Simulation summary

compound & space group & case & method & remark & result \\
\hline
tetragonal germanium(IV) oxide & - & nitrogen-nitrogen pair (N$_{O}$–N$_{O}$), charge +1, spin 1/2, about C1 symmetry, nucleus: Ge with 4 O at 1.78 to 1.91 Å and 2 N at 1.92 Å, 1.92 Å from the atom with the most spin & PBEsol on HSE06 geometries & this charge is never the stable one & ⁷³Ge quadrupolar coupling constant -28.2 MHz; ∫(ρ↑ − ρ↓) dV over the atom's Voronoi cell 0.006 electrons \\
wurtzite GaN & P63mc & Ge on Ga's site next to interstitial N, charge +1, spin 1/2, about C1 symmetry, nucleus: Ge with 4 N at 1.80 to 1.88 Å, part of the defect, 2.66 Å from the atom with the most spin & DD-PBE0 on HSE06 geometries & the sign means little, as η is near 1 & ⁷³Ge quadrupolar coupling constant 15.3 MHz \\